First-principles data

With r²SCAN, we obtain for the C-site vacancy in the interface region of SiO2 on a 4H-SiC(1-100) substrate (0.2 Å into 4H-SiC from interface 1, site bonded to 1 O + 3 Si) (remark: one site in one model; one charge is only metastable; the defect moves or rebonds away from this site; its rebonding leaves an atom further out short of a bond; the same calculation in HSE06 missed its lab check) a transition level above valence band of 4H-SiC (+2/+1) of -0.84 eV and a transition level above valence band of 4H-SiC (0/-1) of 3.33 eV.